DFT results

Crystal	Symmetry	Case	Theory	Remark	Mass-weighted displacement ΔQ between the charge states (+1/0) [amu^½ Å]	Largest displacement of an atom between the charge states (+1/0) [Å]
rutile SnO2	P42/mnm	Ca on Sn's site, net spin 3 μB at charge +1 and 2 μB at charge 0	DFT (r2SCAN)	the spin is unsure; one charge would lose its carrier to a band	2.38	0.13